First-principles data

Ga3AlN3Sb (space group Pmm2) by PET-OMAD-S (machine-learned potential) => lowest zone-center optical phonon frequency (negative if imaginary) 30.19 cm^-1
tetragonal Hg₂Cd₂O₃Se (space group P4/mmm) by GGA-PBEsol => lowest zone-center optical phonon frequency (negative if imaginary) -91.73 cm^-1
trigonal ordered Mg₀.₅Zn₀.₅O (space group P3m1), +2% biaxial strain in the (0001) plane, other dimensions held by rigid-ion Morse (force field) => lowest zone-center optical phonon frequency (negative if imaginary) 143.8 cm^-1
InPS4 (space group I-4), -2% biaxial strain in the (001) plane by GGA-PBE => lowest zone-center optical phonon frequency (negative if imaginary) 77.77 cm^-1, mean electronic dielectric constant ε∞ 5.460, isotropically averaged refractive index n(λ → ∞) 2.337, optical birefringence (extraordinary minus ordinary) 0.109; vs experimental value: unstrained InPS4 (I-4): refractive index 2.4159 (at 643.8 nm, along c)
rhombohedral Li₂TaNbO₆ (space group R3̄), +3% biaxial strain in the (0001) plane, other dimensions held by GGA-PBE => lowest zone-center optical phonon frequency (negative if imaginary) -150.9 cm^-1
2H-SnS₂, -3.6% biaxial strain in the (0001) plane, other dimensions held by PBE+D3(BJ) => lowest zone-center optical phonon frequency (negative if imaginary) 212.8 cm^-1, mean electronic dielectric constant ε∞ 8.282; vs experimental value: unstrained SnS2 (P-3m1): electronic permittivity 5.7 (along c, infrared reflectivity)
monoclinic KSbSe₂ (space group P2/c) by PET-MAD-S 1.6 (machine-learned potential) => lowest zone-center optical phonon frequency (negative if imaginary) 23.65 cm^-1
tetragonal Pb₂NbSnO₆ (space group P4mm) by MACE-MPA-0 (machine-learned potential) (remark: doubtful: it relaxed to a cell whose proportions differ from the given one's by over 8%) => lowest zone-center optical phonon frequency (negative if imaginary) -104.1 cm^-1
Al4Se3S (space group P3m1), +1.6% biaxial strain in the (0001) plane by PBE+D3(BJ) => lowest zone-center optical phonon frequency (negative if imaginary) 24.57 cm^-1, mean electronic dielectric constant ε∞ 6.529, isotropically averaged refractive index n(λ → ∞) 2.555
trigonal AuAgSn₂ (space group P3m1) by SevenNet-l3i5 (machine-learned potential) => lowest zone-center optical phonon frequency (negative if imaginary) 23.09 cm^-1
tetragonal Ga₂Al₂NSb₃ (space group P4̄m2) by GGA-PBEsol => lowest zone-center optical phonon frequency (negative if imaginary) -25.58 cm^-1
ZrTiN2 (space group P4/mmm), at 1.5 GPa by GGA-PBEsol => lowest zone-center optical phonon frequency (negative if imaginary) 226.8 cm^-1
1T-PtS2 (space group P-3m1), on the lattice of PtSe2 by rev-vdW-DF2 => lowest zone-center optical phonon frequency (negative if imaginary) 247.3 cm^-1
orthorhombic ordered Sn₀.₂₅Si₀.₇₅ (space group Fmm2), +2% uniaxial strain along [001] by LDA => lowest zone-center optical phonon frequency (negative if imaginary) 99.31 cm^-1
tetragonal PbO, -1.5% biaxial strain in the (001) plane, other dimensions held by LDA => lowest zone-center optical phonon frequency (negative if imaginary) 89.09 cm^-1
tetragonal ordered Hf₀.₈Zr₀.₂N (space group I4/m) by PET-OMAD-S (machine-learned potential) => lowest zone-center optical phonon frequency (negative if imaginary) 123.0 cm^-1
cubic Cs₂InScH₆ (space group Fm3̄m) by MACE-MPA-0 (machine-learned potential) => lowest zone-center optical phonon frequency (negative if imaginary) 60.88 cm^-1
tetragonal TiCrC₂ (space group P4/mmm) by GGA-PBEsol (remark: doubtful) => lowest zone-center optical phonon frequency (negative if imaginary) 243.1 cm^-1
orthorhombic ordered Zr₀.₅Ti₀.₅Si (space group Pmmm) by GGA-PBE => lowest zone-center optical phonon frequency (negative if imaginary) 31.94 cm^-1
trigonal ZrSi₃C₄ (space group P3m1) by SevenNet-0 (machine-learned potential) => lowest zone-center optical phonon frequency (negative if imaginary) 81.92 cm^-1
WO3 (space group Pm-3m), -1.2% uniaxial strain along [111] by MACE-MPA-0 (machine-learned potential) => lowest zone-center optical phonon frequency (negative if imaginary) -96.86 cm^-1
L10 NiFe, -4.5% biaxial strain in the (001) plane, other dimensions held by GGA-PBEsol => lowest zone-center optical phonon frequency (negative if imaginary) 234.1 cm^-1
orthorhombic MgCl₂ (space group Cmcm) by PBE+D3(BJ) => lowest zone-center optical phonon frequency (negative if imaginary) 74.35 cm^-1, mean electronic dielectric constant ε∞ 2.677, isotropically averaged refractive index n(λ → ∞) 1.636; vs experimental value: MgCl2 (chloromagnesite): refractive index 1.675 (at 589 nm, single tabulated index)
orthorhombic ordered Sn₀.₂₅Ge₀.₁₂₅Si₀.₆₂₅ (space group Cmm2) by PET-OMAD-S (machine-learned potential) => lowest zone-center optical phonon frequency (negative if imaginary) 54.74 cm^-1
monoclinic CaBrCl (space group P2/m), -2.4% biaxial strain in the (001) plane by GGA-PBEsol => lowest zone-center optical phonon frequency (negative if imaginary) 38.22 cm^-1, mean electronic dielectric constant ε∞ 3.117, isotropically averaged refractive index n(λ → ∞) 1.766
orthorhombic SnSi₂Ge₃ (space group Imm2), -1.2% biaxial strain in the (001) plane by GGA-PBE => lowest zone-center optical phonon frequency (negative if imaginary) 62.44 cm^-1
tetragonal CuS (space group P4₂/mmc), at 5 GPa by PET-MAD-S 1.6 (machine-learned potential) => lowest zone-center optical phonon frequency (negative if imaginary) 129.8 cm^-1
orthorhombic CdZnSnO₄ (space group Pmma) by SevenNet-0 (machine-learned potential) => lowest zone-center optical phonon frequency (negative if imaginary) 43.77 cm^-1
cubic MgZrRuAl (space group F4̄3m) by SevenNet-l3i5 (machine-learned potential) => lowest zone-center optical phonon frequency (negative if imaginary) 80.16 cm^-1
orthorhombic ordered Ga₀.₂₅Al₀.₇₅As (space group Amm2), -1.5% uniaxial strain along [100] by r²SCAN+D3(BJ)-ATM => lowest zone-center optical phonon frequency (negative if imaginary) 67.85 cm^-1, mean electronic dielectric constant ε∞ 8.867, isotropically averaged refractive index n(λ → ∞) 2.978; vs experimental value: Ga0.25Al0.75As (alloy, F-43m): refractive index 3.08 (film, at 1310 nm, m-line grating coupling)
tetragonal SbFeO₃ (space group P4mm) by PET-OMat-S (machine-learned potential) (remark: not the ground state) => lowest zone-center optical phonon frequency (negative if imaginary) -126.6 cm^-1
Mo5Ag (space group P2/m) by MACE-MPA-0 (machine-learned potential) => lowest zone-center optical phonon frequency (negative if imaginary) 68.93 cm^-1